DFT results

Q: What does r²SCAN give for Ga8O11 (space group P21/m)?
A: The theoretical E_g is 2.0 eV.

Q: What does r²SCAN give for Gd6CoCuIn (space group Immm)?
A: The net spin moment is 5.1 Bohr magnetons per atom.

Task: estimate the rev-vdW-DF2 result for NaTi2Cl6 (space group P-31m) (remark: the magnetic order is undecided).
Answer: maximum local moment m_max 1.13 μB, saturation magnetic polarisation J_s 0.17 T, magnitude of the spin polarization at the Fermi level 100 % and energetic preference for ferromagnetism over the lowest-lying alternative ordering 1 meV per magnetic atom

Q: What does the free ion's multiplets give for EuCu2Ge2 (space group I4/mmm)?
A: The μ_eff (free f ion, 300 K) is 7.9 μB.

Q: What does r²SCANh give for AlSi3P (space group Cc)?
A: The cell volume per atom is 20 A^3/atom.

Q: What does HSE give for cubic double perovskite Ba2ScTaO6?
A: The formation energy from the elements is -3.3 eV/atom.

Task: estimate the r²SCAN result for MgNiN (space group P4/mmm).
Answer: G-modulus 78 GPa and elastic modulus (E) 197 GPa

Task: estimate the r²SCAN result for RuOF3 (space group Cc).
Answer: formation energy from the elements -1.7 eV/atom

Task: estimate the r²SCAN result for LiTlMgTe2 (space group P42/mmc).
Answer: cell volume per atom 30 A^3/atom

Task: estimate the r²SCAN+rVV10 result for Cs3GeF7 (space group Pm-3m).
Answer: mass density 4.57 g/cc, decomposition energy (negative if stable) 43 meV/atom and cohesion energy 4.15 eV/atom

Q: What does r²SCAN linear response give for MnFeGaSe4 (space group I-4) (transition: Curie)?
A: The Weiss constant θ from linear-response J_ij is -868 K and the energy width of the spin-wave dispersion from a linear-response (LR) calculation is 96 meV.

Q: What does r²SCAN give for MnNi2Zn2 (space group R-3m)?
A: The formation energy from the elements is -0.2 eV/atom.